First-principles data

Task: estimate the HSE06 result for Bi₈O₁₃ (P1).
Answer: calculated least direct gap 2.54 eV

Task: estimate the the study of a defect (r²SCAN+rVV10, against HSE06's band edges) result for P on S's site in GeS2 (I213).
Answer: defect's formation energy in mid-gap, under the growth that favours it 1.27 eV

Q: What does r²SCAN+rVV10 give for a CF₂(100) slab (Pnma)?
A: The surface energy is 0.12 J/m².

Task: estimate the r2SCAN result for a Mn₈CoNi₃Al₄(110) slab (P4̄3m).
Answer: surface energy 1.82 J/m²

Task: estimate the r2SCAN result for Rh₁₅IrAs₈ (P4̄2m).
Answer: bulk modulus 214 GPa

Task: estimate the PBEsol result for Sc3Hf2B4N3 (P63mc).
Answer: formation energy -1.54 eV per atom

Q: What does r²SCAN+U give for Cs₁₆Li₁₆Co₇O₂₈(CO₄) (P1) (remark: the magnetic order is undecided)?
A: The largest atomic moment is 2.96 μB, the magnetisation is 0.05 T and the lead of parallel spins over the best other order is -5 meV per magnetic atom.

Q: What does a learned potential, harmonic, on a structure that the potential relaxed and DFT didn't give for Sr₇Mg₅Cd₁₂As₁₆ (C2/m) (element: Mg)?
A: The lowest optical phonon at Γ (negative if imaginary) by a learned potential is -17 cm⁻¹, the highest phonon at Γ without the LO shift by a learned potential is 279 cm⁻¹, the lowest phonon among the waves that double the cell (negative if imaginary) by a learned potential is -15 cm⁻¹, the most imaginary phonon (negative, or 0 if there is none) by a learned potential is -17 cm⁻¹ and the top of the phonon spectrum by a learned potential is 285 cm⁻¹.

Q: What does HSE06+D3 give for YBiO4 (P4/nbm)?
A: The calculated band gap is 2.61 eV.

Q: What does r²SCAN+rVV10 give for Cs (Im-3m)?
A: The density is 1.88 g/cm³, the cohesive energy is 0.78 eV/atom and the states at Fermi level is 1.203 per eV per atom.
Measurements on it find a density of 1.9 g/cm³ and a cohesive energy of 77.6 kJ/mol (sublimation enthalpy).

Q: What does r2SCAN give for ordered In₀.₇₅Al₁.₂₅O₃ (Ia3̄d)?
A: The bulk modulus is 184 GPa.

Q: What does HSEsol give for LiCd₁₅Ge₁₅BiAs₃₂ (P4̄)?
A: The density is 5.64 g/cm³ and the energy above competing phases is 23 meV/atom.